Calculated properties

Within DFT-r2SCAN, Cu₄Mg (I4/m) is found to have an elastic constant C11 of 169 GPa, an elastic constant C12 of 83.7 GPa, an elastic constant C13 of 106 GPa, an elastic constant C33 of 140 GPa, an elastic constant C44 of 74.8 GPa and an elastic constant C66 of 53.3 GPa.